LaScSb (P4/nmm, #129) was studied in r2SCAN+rVV10, where its CIELAB lightness L* equals 66, its a* value equals 5, its b* coordinate in CIELAB colour space equals -2 and its C* value in CIELAB color space equals 6. Sr3Zn2Ga (P4/mmm, #123) was studied in r2SCAN meta-GGA, where its CIELAB lightness L* equals 83, its a* value equals 1, its b* coordinate in CIELAB colour space equals 0.00 and its C* value in CIELAB color space equals 1. CrB-type YSi (Cmcm) was studied in r2SCAN meta-GGA, where its CIELAB lightness L* equals 70, its a* value equals 3, its b* coordinate in CIELAB colour space equals -3 and its C* value in CIELAB color space equals 4. CaYAuIn (P4mm, #99) was studied in r2SCAN meta-GGA, where its CIELAB lightness L* equals 76, its a* value equals 2, its b* coordinate in CIELAB colour space equals -2 and its C* value in CIELAB color space equals 3. Sc2RuZn4 (P4/nmm, #129) was studied in r2SCAN meta-GGA, where its CIELAB lightness L* equals 79, its a* value equals 1, its b* coordinate in CIELAB colour space equals 0.00 and its C* value in CIELAB color space equals 1. Within r2SCAN meta-GGA, CaPt2InGe (P4/nmm, #129) is found to have a CIELAB lightness L* of 82, an a* value of -2, a b* coordinate in CIELAB colour space of 20 and a C* value in CIELAB color space of 20. Ni4Zn8In (I4/mmm, #139) was studied in r2SCAN meta-GGA, where its CIELAB lightness L* equals 79, its a* value equals -1, its b* coordinate in CIELAB colour space equals 1 and its C* value in CIELAB color space equals 1. Within r2SCAN meta-GGA, Sr3Zn3Bi (P63/m) is found to have a CIELAB lightness L* of 77, an a* value of 2, a b* coordinate in CIELAB colour space of 3 and a C* value in CIELAB color space of 4. Within r2SCAN meta-GGA, CaTiIr (P4/nmm) is found to have a CIELAB lightness L* of 68, an a* value of 12, a b* coordinate in CIELAB colour space of 1 and a C* value in CIELAB color space of 12. Within r2SCAN meta-GGA, Ca2Au4SnGe3 (P-4m2, #115) is found to have a CIELAB lightness L* of 72, an a* value of 3, a b* coordinate in CIELAB colour space of -5 and a C* value in CIELAB color space of 6. Ba2Ir3ZnSn4 (P-4m2, #115) was studied in r2SCAN meta-GGA, where its CIELAB lightness L* equals 81, its a* value equals -2, its b* coordinate in CIELAB colour space equals 17 and its C* value in CIELAB color space equals 18. Within r2SCAN meta-GGA, Ir7Pt (Fm-3m, #225) is found to have a CIELAB lightness L* of 89, an a* value of 1, a b* coordinate in CIELAB colour space of 0.00 and a C* value in CIELAB color space of 1. LaCo2As2 (I4/mmm, #139) was studied in r2SCAN meta-GGA, where its CIELAB lightness L* equals 71, its a* value equals 1, its b* coordinate in CIELAB colour space equals 0.00 and its C* value in CIELAB color space equals 1. Cu4Au3Ga2 (C2/m, #12) was studied in r2SCAN meta-GGA, where its CIELAB lightness L* equals 84, its a* value equals 4, its b* coordinate in CIELAB colour space equals 10 and its C* value in CIELAB color space equals 11. Within r2SCAN+rVV10, Ca2GaGeAs (P21/m) is found to have a CIELAB lightness L* of 69, an a* value of 3, a b* coordinate in CIELAB colour space of -2 and a C* value in CIELAB color space of 4. Within r2SCAN meta-GGA, CaPd4 (I4/m, #87) is found to have a CIELAB lightness L* of 79, an a* value of -1, a b* coordinate in CIELAB colour space of 2 and a C* value in CIELAB color space of 2.